Calculated properties

Formula, Space group, System, measured, Theory, Formation energy [eV/atom]
tetragonal MnPb₂O₄, #135, -, -, r²SCAN, -1.58
tetragonal Cu₃KO₄, #123, -, -, r²SCAN+U, -0.94
rhombohedral TiHf₂MgN₄, #166, -, -, r²SCAN, -1.78
tetragonal Al₂PtFe, #123, non-spin-polarized, -, r²SCAN, -0.64
orthorhombic Sn₄CuK₃, #59, -, -, HSE06, -0.25
hexagonal Hf₃Se₂S, #189, -, -, r²SCAN+rVV10, -1.50
trigonal In₃ScCu₆Lu₂O₁₂, #162, -, -, r²SCANh, -1.99
orthorhombic molybdenum trioxide, #26, -, MoO3 (Pnma): formation enthalpy = -755 kJ/mol (298 K), r²SCAN+rVV10, -2.07